When Gd-doped wurtzite GaN with Gd on 16.7% of cation sites (cell and ions relaxed to zero stress, single Ga40Gd8N48 SQS cell) is calculated with DFT-r2SCAN (remark: not checked against measurements), the lattice parameter a is 3.298 Å and the c lattice parameter is 5.280 Å. We ran r2SCAN+rVV10 on layered hexagonal (held flat) AlN with Lu on 8.33% of the cation sites (clamped to the wurtzite phase's (0001) plane at 0% biaxial strain, one quasi-random Al44Lu4N48 cell) (remark: not checked against measurements) and found that its lattice parameter a is 3.156 Å and its c lattice parameter is 4.475 Å.